## wurtzite-stannite Ag2HgSnSe4, Nd substituting for Hg
r²SCAN+rVV10 with HSE06 band edges results
remark: 4f levels left out
trap level E_t − E_v (+/0): 0.43 eV
trap depth E_c − E_t (+/0): 0.01 eV

## Mg4TeSe2S [P-4m2], F on Te's site
HSE06 results
trap level E_t − E_v (+/0): 1.90 eV
trap depth E_c − E_t (+/0): 0.97 eV
trap level E_t − E_v (0/-): 2.31 eV
trap depth E_c − E_t (0/-): 0.55 eV

## monoclinic ZrO2 [P21/c], interstitial Mo
DD-RSH-CAM results
remark: further charges may be stable
trap level E_t − E_v (3+/2+): 3.46 eV
trap depth E_c − E_t (3+/2+): 2.81 eV
trap level E_t − E_v (2+/+): 4.02 eV
trap depth E_c − E_t (2+/+): 2.26 eV
trap level E_t − E_v (+/0): 4.99 eV
trap depth E_c − E_t (+/0): 1.28 eV

## MoO3 [P63/m], Ta on Mo's site
DD-RSH-CAM results
trap level E_t − E_v (2+/+): 2.55 eV
trap depth E_c − E_t (2+/+): 3.48 eV
trap level E_t − E_v (+/0): 2.95 eV
trap depth E_c − E_t (+/0): 3.08 eV
trap level E_t − E_v (0/-): 3.59 eV
trap depth E_c − E_t (0/-): 2.44 eV

## BaTb2S4 [Pnma], Tb vacancy, site 4c at 0.07 0.25 0.39
r²SCAN+rVV10 with HSE06 band edges results
remark: further charges may be stable; 4f levels left out
trap level E_t − E_v (3+/+): 0.20 eV
trap depth E_c − E_t (3+/+): 2.38 eV
trap level E_t − E_v (+/-): 0.87 eV
trap depth E_c − E_t (+/-): 1.71 eV
trap level E_t − E_v (-/2-): 1.18 eV
trap depth E_c − E_t (-/2-): 1.40 eV

## Tl3SbS3 [R3m, rhombohedral], Se substituting for S
r²SCAN+rVV10 with HSE06 band edges results
remark: further charges may be stable
trap level E_t − E_v (2+/0): 0.00 eV
trap depth E_c − E_t (2+/0): 1.93 eV

## Ag2HgGeS4 [Pc], F on S's site, site 2a at 0.37 0.33 0.27
r²SCAN with HSE06 band edges results
trap level E_t − E_v (+/0): 1.52 eV
trap depth E_c − E_t (+/0): 0.01 eV
trap level E_t − E_v (0/-): 1.53 eV
trap depth E_c − E_t (0/-): 0.00 eV

## InAlTe3 [Cc, monoclinic], Fe substituting for In
HSE06 results
trap level E_t − E_v (0/-): 0.24 eV
trap depth E_c − E_t (0/-): 1.36 eV

## AgGaSiS4 [I-4, tetragonal], Ag monovacancy
DD-RSH-CAM results
remark: further charges may be stable
trap level E_t − E_v (+/-): 0.48 eV
trap depth E_c − E_t (+/-): 3.79 eV

## Ca2Pb [Pnma, orthorhombic], Sb substituting for Pb
HSE06 results
remark: further charges may be stable
trap level E_t − E_v (+/0): 0.36 eV
trap depth E_c − E_t (+/0): 0.00 eV

## Zn3TeSe2 [Cc, monoclinic], Li substituting for Zn, Wyck. 4a, frac. coords. 0.02 0.24 0.5
HSE06 results
trap level E_t − E_v (0/-): 0.06 eV
trap depth E_c − E_t (0/-): 2.21 eV

## ZnBeGe2N4 [I-4, tetragonal], Al substituting for Be
DD-RSH-CAM results
trap level E_t − E_v (+/0): 4.32 eV
trap depth E_c − E_t (+/0): 0.04 eV

## CdZnSe2 [P3m1], Li on Zn's site
r²SCAN+rVV10 with HSE06 band edges results
trap level E_t − E_v (0/-): 0.11 eV
trap depth E_c − E_t (0/-): 1.65 eV

## wurtzite AlN [P63mc], B on Al's site next to Mg on Al's site
HSE06 results
trap level E_t − E_v (+/0): 0.23 eV
trap depth E_c − E_t (+/0): 5.37 eV
trap level E_t − E_v (0/-): 1.37 eV
trap depth E_c − E_t (0/-): 4.23 eV

## β-Si3N4, complex of antisite Si on the N sublattice and Al substituting for Si
PBE0 results
remark: Al_Si–Si_N(+4) may not be converged
trap level E_t − E_v (4+/2+): 0.79 eV

## LiBaAs [P-6m2, hexagonal], antisite Ba on the Li sublattice
HSE06 results
trap level E_t − E_v (+/0): 1.22 eV
trap depth E_c − E_t (+/0): 0.00 eV

## zinc-blende SiGe, complex of interstitial H and a Ge monovacancy, atomically ordered alloy
HSE06 results
remark: v_Ge–H_i(-2) can rearrange into a lower defect; v_Ge–H_i(-3) can rearrange into a lower defect; at or just beyond a band edge in HSE06
trap level E_t − E_v (2-/3-): 1.18 eV
trap depth E_c − E_t (2-/3-): -0.08 eV

## MgCd2S3 [Imm2, orthorhombic], antisite S on the Cd sublattice
r²SCAN with HSE06 band edges results
trap level E_t − E_v (2+/+): 0.26 eV
trap depth E_c − E_t (2+/+): 2.52 eV
trap level E_t − E_v (+/0): 0.80 eV
trap depth E_c − E_t (+/0): 1.98 eV
trap level E_t − E_v (0/-): 1.93 eV
trap depth E_c − E_t (0/-): 0.85 eV

## majindeite (Mg2Mo3O8), Cr substituting for Mg, on the 2b lattice site, (x, y, z) = (1/3, 2/3, 0.44)
r²SCAN with HSE06 band edges results
remark: further charges may be stable
trap level E_t − E_v (+/0): 2.34 eV
trap depth E_c − E_t (+/0): 0.64 eV

## AgCuCdGeSe4 [I-4, tetragonal], Al substituting for Ge
r²SCAN+rVV10 with HSE06 band edges results
trap level E_t − E_v (0/-): 0.05 eV
trap depth E_c − E_t (0/-): 0.76 eV

## ThOSe [P4/nmm], N on O's site
HSE06 results
trap level E_t − E_v (0/-): 0.01 eV
trap depth E_c − E_t (0/-): 1.60 eV

## stannite Cu2CdGeSe4, N substituting for Se
r²SCAN with HSE06 band edges results
trap level E_t − E_v (0/-): 0.05 eV
trap depth E_c − E_t (0/-): 0.80 eV

## erbium pyrogermanate (Er2Ge2O7), Sb substituting for Ge
HSE06 results
remark: 4f levels left out
trap level E_t − E_v (+/-): 3.79 eV
trap depth E_c − E_t (+/-): 1.98 eV

## GeNb2O6 [Cc, monoclinic], Ga substituting for Ge
DD-RSH-CAM results
trap level E_t − E_v (+/0): 1.90 eV
trap depth E_c − E_t (+/0): 1.18 eV
trap level E_t − E_v (0/-): 2.22 eV
trap depth E_c − E_t (0/-): 0.86 eV